## Ca2MgPt3Si4 [P-4m2, No. 115]
r2SCAN meta-GGA results
mean Bader charge (Ca): 1.42 e
mean Bader charge (Mg): 1.57 e
mean Bader charge (Pt): -1.97 e
mean Bader charge (Si): 0.38 e

## C8H12O2 [P2_1/c, No. 14]
r2SCAN+rVV10 results
mean Bader basin volume (C): 7.4 Å³
mean Bader basin volume (H): 6.4 Å³
mean Bader basin volume (O): 12.4 Å³

## CrFeRh6 [P4/mmm, No. 123]
r2SCAN meta-GGA results
elastic constant (C11): 359 GPa
elastic constant (C12): 183 GPa
elastic constant (C13): 176 GPa
elastic constant (C33): 358 GPa
elastic constant (C44): 172 GPa
elastic constant (C66): 177 GPa

## Sr2CeOsO6 [P2_1/c, No. 14]
r2SCAN meta-GGA results
energy of formation: -2.70 eV per atom

## Hf3Cu6Ga5 [Immm, No. 71]
r2SCAN meta-GGA results
states at Fermi level with spin-orbit coupling: 0.36 per eV per atom

## CsZnBP2O8 [P-1, No. 2]
r2SCAN shifted to the HSE06 gap results
refractive index at 589 nm (at 31° from c): 1.57
refractive index at 589 nm (at 22° from a): 1.58
refractive index at 589 nm (at 24° from b): 1.59

## YPtCuIn [F-43m, No. 216]
r2SCAN meta-GGA results
interband ε2 (0.5 eV): 49
interband ε2 (0.75 eV): 33
interband ε2 (1 eV): 47
interband ε2 (1.25 eV): 29
interband ε2 (1.5 eV): 18
interband ε2 (2 eV): 8.2

## C12H16NiO2S8 [P-1, No. 2]
r2SCAN+rVV10 results
elastic constant (C44): 11.3 GPa
elastic constant (C55): 9.6 GPa
elastic constant (C66): 5.8 GPa
elastic constant (C14): -0.9 GPa
elastic constant (C15): -1.1 GPa
elastic constant (C16): 1.1 GPa